At the r2SCAN+rVV10 level, HNMe2 adsorbed on α-quartz SiO2(0001) with 9.7 F per nm² (undissociated, 0.70 molecules/nm²) shows a shortest N-Si bond length between adsorbate and surface of 2.02 Å, a d_min(H···F) for N-H···F hydrogen bonds donated by the adsorbate of 2.09 Å, a largest Δr(C–N) upon adsorption of 0.029 Å and a largest Δr(C–H) upon adsorption of -0.012 Å.